First-principles data

Q: What does SevenNet-0 (machine-learned potential) give for TaTiMn4Al2 (P4/mmm, #123)?
A: The formation energy referenced to the Fm-3m phases of TiMn2Al and TaMn2Al is -17.28 meV/atom.